{"formula": "Fe3Pt2Co3", "sg": "P-4m2", "case": "+1% biaxial strain in the (001) plane", "xc": "DFT-PBEsol", "calculated band gap [eV]": 0.00}
{"formula": "Co1 Ru1", "sg": "Cmmm, no. 65", "xc": "DFT-r2SCAN", "remark": "doubtful: it relaxed to a cell whose proportions differ from the given one's by over 8%", "net spin moment [Bohr magnetons per atom]": 1.79}